Calculations on a neutral vacancy on the In sublattice (VIn) in In8CuAg3 (P422, No. 89) (24-atom host supercell, chemical potentials taken from the elemental phases) with HSE06 (remark: doubtful: it includes the strain energy of another functional's geometry) yield a ΔEf of 0.76 eV.